Hf2Zr2GeSi (space group C2) / WC (remark: doubtful: it includes the strain energy of another functional's geometry) / formation energy referenced to the I422 phases of Hf4GeSi and Zr4GeSi: 1.828 meV atom⁻¹